Calculated properties

At the r2SCAN level, TiWCuAl in F-43m shows a density of states within about 0.2 eV of the Fermi level of 0.779 states/eV per atom, a mean Fermi velocity of 2.140 10⁵ m/s, a shear modulus (Hill average) of 52.25 GPa, a Young's modulus (Hill average) of 141.6 GPa, an elastic constant C11 of 206.2 GPa and an elastic constant C12 of 140.6 GPa. At the PBE level, alpha-Sn in Fd-3m (under biaxial strain of +0.75% in the (110) plane) shows a density of states within about 0.2 eV of the Fermi level of 0.071 states/eV per atom. According to PBEsol, tetragonal HfNbC2 in P4/mmm (lattice parameters set to TaNbC2 values) has a density of states within about 0.2 eV of the Fermi level of 0.284 states/eV per atom, a mean Fermi velocity of 7.266 10⁵ m/s, a Drude plasma energy (mean over directions) of 6.315 eV, a Drude plasma energy (in the basal plane) of 6.113 eV, a Drude plasma energy (along c) of 6.702 eV and a resistivity times mean free path, ρλ (mean over directions) of 9.594 10⁻¹⁶ Ω m². According to PBE, fcc Cu (pressurized to 12 GPa) has a density of states within about 0.2 eV of the Fermi level of 0.291 states/eV per atom, a mean Fermi velocity of 11.12 10⁵ m/s, a Drude plasma energy (mean over directions) of 9.221 eV and a resistivity times mean free path, ρλ (mean over directions) of 6.462 10⁻¹⁶ Ω m². Measurements on Cu (Fm-3m) at ambient pressure find a plasma energy of 9.3 eV (optical constants).